DFT results

Within ωB97X-D3(BJ), gaseous AsMe2(NiPr2)⁺ (doublet, cation of: (diisopropylamino)dimethylarsine) (remark: the ion is at best metastable) is found to have a zero-point energy of 7.412 eV. Within ωB97X-D3(BJ), gaseous BMe2(OPh) (name: dimethyl(phenoxy)borane) is found to have a zero-point energy of 4.746 eV. Within ωB97X-D3(BJ), gaseous W(vtms)(CO)4 (name: tetracarbonyl(vinyltrimethylsilane)tungsten) is found to have a zero-point energy of 5.181 eV. Within ωB97X-D3(BJ), gaseous SbH2(NEt2)⁻ (doublet, anion of: (diethylamido)dihydridoantimony) (remark: the ion is at best metastable) is found to have a zero-point energy of 4.047 eV. gaseous ZrCl3(hfac)⁻ (doublet, anion of: trichloro(hexafluoroacetylacetonato)zirconium) was studied in ωB97X-D3(BJ), where its zero-point energy equals 1.882 eV. gaseous MnCp(CO)(PF3)⁻ (doublet, anion of: carbonyl(cyclopentadienyl)(trifluorophosphine)manganese) was studied in ωB97X-D3(BJ), where its zero-point energy equals 2.796 eV. gaseous SeH(NHtBu)⁻ (doublet, in loosely held pieces, anion of: (tert-butylamido)hydridoselenium) was studied in ωB97X-D3(BJ), where its zero-point energy equals 3.851 eV. gaseous In(OH)(Me-amd)2 (name: bis(N,N'-dimethylacetamidinato)(hydroxo)indium) was studied in ωB97X-D3(BJ), where its zero-point energy equals 7.522 eV.